DFT results

Calculations on a complex of the nitrogen interstitial and titanium incorporated on the silicon sublattice in 4H-silicon carbide (4H polytype, charge -1, Cs symmetry, local vibrational mode: the 2nd highest of 4, an asymmetric Si-N-Ti stretch) with DFT-r2SCAN yield a harmonic wavenumber of 1028 cm-1, a harmonic wavenumber (¹⁵N in place of ¹⁴N at the defect's N) of 1013 cm-1 and a harmonic wavenumber (¹³C in place of ¹²C at a C 1.38 Å from the defect's N) of 1015 cm-1.

With r2SCAN+rVV10, we obtain for the band of the scissor of NH2 bonded to Si (6 modes per cell) at the reacting site after the step N-MoF5* + NH3 → N-MoF4(NH2)* + HF (earlier: MoF6 binds at N-H and loses F as HF; one surface proton had also moved) on NH2/NH-terminated β-Si3N4(0001) (6.0 NH2 nm⁻², 6.0 NH nm⁻²) (cell area 1.5 nm²) (remark: such values missed their lab check in r2SCAN+rVV10; the product may have lower forms) a harmonic wavenumber (intensity-weighted mean) of 1572 cm-1 and a harmonic wavenumber with D in place of H of 1178 cm-1.

Calculations on the band of the bend of SiH bonded to three Si (4 modes per cell) at the reacting site before the step SiH3* → SiH* + H2(g) (at two bonded surface atoms (Si-SiH3 and Si-H)) on Si(110) covered with hydrogen except at the reacting site (cell area 1.3 nm²) with rev-vdW-DF2 yield a harmonic wavenumber (intensity-weighted mean) of 607 cm-1.

With HSE06 at r2SCAN's lattice, we obtain for the hydrogen interstitial in sinoite (disilicon dinitride oxide) (charge -1, C1 symmetry, local vibrational mode: the 2nd highest of 2, a bend or wag of H across its bond to Si) (remark: may lie within the host's longitudinal optical band) a harmonic wavenumber of 1280 cm-1.